Simulation summary

With PBEsol, we obtain for tetragonal HfO2 a PBEsol-BTE average phonon linewidth normalized by frequency at room temperature of 6.8 %, a PBEsol lattice thermal conductivity along the least conductive direction at room temperature of 3.54 W/(m·K), a PBEsol lattice thermal conductivity anisotropy κ_max/κ_min at room temperature of 1.3, a largest principal value of the PBEsol BTE lattice thermal conductivity tensor at room temperature of 4.44 W/(m·K), a Λ50 (PBEsol phonon BTE, 300 K) of 1.8 nm and an average κL at room temperature without isotope scattering (PBEsol, phonon BTE) of 4.14 W/(m·K).
With PBEsol, we obtain for rhombohedral IrF3 (R-3c, no. 167) a PBEsol-BTE average phonon linewidth normalized by frequency at room temperature of 2.3 %, a PBEsol lattice thermal conductivity along the least conductive direction at room temperature of 22.17 W/(m·K), a PBEsol lattice thermal conductivity anisotropy κ_max/κ_min at room temperature of 1.5, a largest principal value of the PBEsol BTE lattice thermal conductivity tensor at room temperature of 33.34 W/(m·K), a Λ50 (PBEsol phonon BTE, 300 K) of 66.9 nm and an average κL at room temperature without isotope scattering (PBEsol, phonon BTE) of 25.94 W/(m·K).